Computed values

- zinc-blende InP, oxygen incorporated on the phosphorus sublattice adjacent to a vacant indium site, q = -2, C3v: r²SCAN (remark: the cell may be too small) ⟨d(O–In)⟩ (defect O, 3 neighbors, 64-site cell, 1 k-point) 2.188 Å, total spin magnetic moment 0 μB